Computed values

Within r2SCAN, Ge (Fd3̄m) (in shear on (110) along [001], other stresses relaxed) is found to have a shear modulus (at small strain) of 67 GPa.
Within ωB97M-V//ωB97X-D3(BJ), the gas-phase dissociative electron attachment e⁻ + GaF2(OH) → GaF(OH)⁻ + F (remark: not checked against measurements) is found to have a thermochemical threshold energy at 0 K of 2.65 eV.